{"formula": "CdSb-type zinc monoarsenide", "xc": "HSE06 with spin-orbit coupling where it matters, over all directions", "electron band mass [m0]": 0.21}
{"formula": "monoclinic CaGa4O7", "sg": "#15", "xc": "HSE06 with spin-orbit coupling where it matters, over all directions", "electron band mass [m0]": 0.38}
{"formula": "monoclinic Mg2CdSe3", "sg": "#9", "xc": "HSE06 with spin-orbit coupling where it matters, over all directions", "electron band mass [m0]": 0.20}
{"formula": "InAl2N3", "sg": "Cmc21", "xc": "HSE06 with spin-orbit coupling where it matters, over all directions", "electron band mass [m0]": 0.29}
{"formula": "rhombohedral Zn5Se4S", "sg": "#160", "xc": "HSE06 with spin-orbit coupling where it matters, over all directions", "electron band mass [m0]": 0.16}